First-principles data

Q: What does r²SCAN+rVV10 give for cubic Zr2WTc in Fm-3m?
A: The volume is 18.0 Å³/atom.